DFT results

Mo4Ag (space group P-1) / vdW-DF2 / average DOS within approximately ±0.4 eV of the Fermi level 0.933 states/eV per atom
cubic GaAlY₆CN (space group F-43m, #216) / PBEsol / average DOS within approximately ±0.4 eV of the Fermi level 0.315 states/eV per atom / Voigt–Reuss–Hill shear modulus 70.24 GPa / Young's modulus (Voigt–Reuss–Hill average) 167.4 GPa / highest phonon frequency at q = 0 for the cell used in the calculation 489.9 cm⁻¹ / Y₆AlGaN₂–Y₆AlGaC₂ mixing energy (Fm-3m endmembers as reference) -10.29 meV per atom / νH 0.192